Crystal; Space group; System; Theory; 50% quantile of the κL-weighted phonon frequency distribution [cm⁻¹]; 90% quantile of the κL-weighted phonon frequency distribution [cm⁻¹]
Be₄TeO₇; F4̄3m; 600 K; r²SCAN; 133; 449